DFT results

the (11-20) AlB2-type scandium diboride surface in P6/mmm, No. 191 (thickness t = 6.3 Å) was studied in PBEsol, where its average nearest-neighbor distance ⟨d_NN⟩ equals 1.942 Å, its slab thickness between the outermost nuclei equals 4.900 Å and its shortest interatomic distance d_min equals 1.628 Å.
Within PBEsol, the (001) CoRu3 surface in C2/m, No. 12 (thickness t = 13.7 Å) is found to have an average nearest-neighbor distance ⟨d_NN⟩ of 2.542 Å, a slab thickness between the outermost nuclei of 12.02 Å and a shortest interatomic distance d_min of 2.518 Å.
Within PBE+D3(BJ), a sheet of SnGeS2Se2 in Pm (4 layers) is found to have an average nearest-neighbor distance ⟨d_NN⟩ of 2.526 Å, a thickness d from the bottommost to the topmost atom of 20.70 Å and an average interlayer spacing of 5.889 Å.
the (110) CrTi2N3 surface in I4/mmm, No. 139 (thickness t = 4.2 Å) was studied in PBE, where its average nearest-neighbor distance ⟨d_NN⟩ equals 2.038 Å, its slab thickness between the outermost nuclei equals 2.203 Å and its shortest interatomic distance d_min equals 2.026 Å.
Within PBE, the (110) surface of PdSi in P4/nmm (9.6 Å film) is found to have an average nearest-neighbor distance ⟨d_NN⟩ of 2.459 Å, a slab thickness between the outermost nuclei of 7.209 Å and a shortest interatomic distance d_min of 2.439 Å.
A sheet of β-indium(II) selenide in P6_3/mmc, No. 194 (thickness of 3 layers) was studied in PBE+D3(BJ), where its average nearest-neighbor distance ⟨d_NN⟩ equals 2.661 Å, its thickness d from the bottommost to the topmost atom equals 22.12 Å and its average interlayer spacing equals 8.371 Å.
Within PBE, the (101) Fe2LaGe2 surface in I4/mmm, No. 139 (thickness t = 3.8 Å) (remark: doubtful) is found to have an average nearest-neighbor distance ⟨d_NN⟩ of 2.432 Å, a slab thickness between the outermost nuclei of 3.351 Å and a shortest interatomic distance d_min of 2.352 Å.
Within PBE, the (100) surface of La2Ni2Ga3Al in Cmmm (10.6 Å film) is found to have an average nearest-neighbor distance ⟨d_NN⟩ of 2.608 Å, a slab thickness between the outermost nuclei of 8.735 Å and a shortest interatomic distance d_min of 2.363 Å.
Within rev-vdW-DF2, a sheet of PbO-type iron monotelluride (1L) is found to have an average nearest-neighbor distance ⟨d_NN⟩ of 2.550 Å, a thickness d from the bottommost to the topmost atom of 3.689 Å and a cell parameter a of 3.579 Å.
Within r²SCAN, the (001) surface of AgCu in C2/m (8.6 Å film) is found to have an average nearest-neighbor distance ⟨d_NN⟩ of 2.571 Å, a slab thickness between the outermost nuclei of 7.031 Å and a shortest interatomic distance d_min of 2.478 Å.
Within PBEsol, the (11-20) In2PAs surface in R3m, No. 160 (thickness t = 10.6 Å) is found to have an average nearest-neighbor distance ⟨d_NN⟩ of 2.563 Å, a slab thickness between the outermost nuclei of 9.159 Å and a shortest interatomic distance d_min of 2.506 Å.
Within PBE, the (11-20) surface of ScAlN2 in P3m1 (10.0 Å film) is found to have an average nearest-neighbor distance ⟨d_NN⟩ of 1.915 Å, a slab thickness between the outermost nuclei of 8.625 Å and a shortest interatomic distance d_min of 1.818 Å.
Within PBE, the (11-20) Co2Rh surface in P-3m1, No. 164 (thickness t = 3.9 Å) is found to have an average nearest-neighbor distance ⟨d_NN⟩ of 2.385 Å, a slab thickness between the outermost nuclei of 2.566 Å and a shortest interatomic distance d_min of 2.248 Å.
Within PBE, the (110) surface of beta-LiPb in Pm-3m (22.7 Å film) is found to have an average nearest-neighbor distance ⟨d_NN⟩ of 3.053 Å, a slab thickness between the outermost nuclei of 20.18 Å and a shortest interatomic distance d_min of 3.006 Å.
Within PBE, a (0001) film of cobalt metal (Co) (thickness of about 14 Å, with substitution of the outermost Co by Pd) is found to have an average nearest-neighbor distance ⟨d_NN⟩ of 2.466 Å, a thickness d from the bottommost to the topmost atom of 12.51 Å and a d_NN between a substituted site and the rest of the film of 2.673 Å.
The (111) facet of cadmium metal (Cd) in Fm-3m, No. 225 (thickness t = 7.6 Å) was studied in PBEsol, where its average nearest-neighbor distance ⟨d_NN⟩ equals 3.083 Å, its slab thickness between the outermost nuclei equals 5.150 Å and its shortest interatomic distance d_min equals 3.083 Å.
the (100) Ni2GeSi surface in Pmn2_1, No. 31 (thickness t = 10.1 Å) was studied in PBEsol, where its average nearest-neighbor distance ⟨d_NN⟩ equals 2.276 Å, its slab thickness between the outermost nuclei equals 8.520 Å and its shortest interatomic distance d_min equals 2.222 Å.
The (0001) surface of trigonal Te in P3121 (11.9 Å film) was studied in PBEsol (remark: doubtful), where its average nearest-neighbor distance ⟨d_NN⟩ equals 3.041 Å and its shortest interatomic distance d_min equals 3.039 Å.
Within PBE, the (10-10) In3Ag2 surface in P-3m1, No. 164 (thickness t = 12.4 Å) is found to have an average nearest-neighbor distance ⟨d_NN⟩ of 2.880 Å, a slab thickness between the outermost nuclei of 11.03 Å and a shortest interatomic distance d_min of 2.834 Å.
Within PBEsol, the (101) PtGe4 surface in P4/nbm, No. 125 (thickness t = 5.7 Å) is found to have an average nearest-neighbor distance ⟨d_NN⟩ of 2.515 Å, a slab thickness between the outermost nuclei of 4.441 Å and a shortest interatomic distance d_min of 2.473 Å.
Within LDA, the (100) Cu3Ti-type SnCu3 surface (thickness t = 6.3 Å) is found to have an average nearest-neighbor distance ⟨d_NN⟩ of 2.567 Å, a slab thickness between the outermost nuclei of 4.683 Å and a shortest interatomic distance d_min of 2.489 Å.
Within PBE, the (100) orthorhombic SnAg3 surface (thickness t = 9.8 Å) is found to have an average nearest-neighbor distance ⟨d_NN⟩ of 2.966 Å, a slab thickness between the outermost nuclei of 7.415 Å and a shortest interatomic distance d_min of 2.945 Å.
The (100) surface of ZrO2 in P42/nmc (16.3 Å film) was studied in PBE, where its average nearest-neighbor distance ⟨d_NN⟩ equals 2.059 Å, its slab thickness between the outermost nuclei equals 14.87 Å and its shortest interatomic distance d_min equals 2.020 Å.
The (11-20) facet of sodium tantalum oxide (NaTaO3) in R3c, No. 161 (thickness t = 8.2 Å) was studied in PBEsol, where its average nearest-neighbor distance ⟨d_NN⟩ equals 1.991 Å, its slab thickness between the outermost nuclei equals 7.482 Å and its shortest interatomic distance d_min equals 1.802 Å.